Simulation summary

A C atom (in a molecule with no bond to the surface; bonded to O and 2 C; one of 2 alike) of intact adsorbed 2,2,6,6-tetramethyl-3,5-heptanedione (enol) on α-cristobalite SiO2(101) slab terminated by 2.4 Me3SiO and 2.4 OH groups per nm² of surface (coverage 0.61 × 10¹⁴ cm⁻²) was studied in r2SCAN ΔSCF on r2SCAN+rVV10 geometries (remark: not checked against measurements; one of several forms of this termination), where its core-level C 1s binding-energy shift (relative to C bonded to O and 2 C in gaseous Hthd, a mean over 2 such atoms) equals -0.08 eV, its initial-state part of the C 1s shift (relative to C bonded to O and 2 C in gaseous Hthd, a mean over 2 such atoms) equals 0.69 eV and its final-state (screening) part of the C 1s shift (relative to C bonded to O and 2 C in gaseous Hthd, a mean over 2 such atoms) equals -0.77 eV. A C atom (in C11H24HfN3; bonded to 3 H and N; C-N 1.46 Å; one of 4 alike) of reacted HfCp(NMe2)3 (turned into C11H24HfN3 (with H from the slab, on Hf and O)) on hydroxylated monoclinic HfO2(001), with 7.6 bridging OH per nm² (coverage 0.95 per nm²) was studied in HSE06 ΔSCF on r2SCAN+rVV10 geometries (remark: not checked against measurements; other products may be lower), where its ΔBE(C 1s) vs. C bonded to 3 H and 1 N in HfCp(NMe2)3(g) equals 0.30 eV.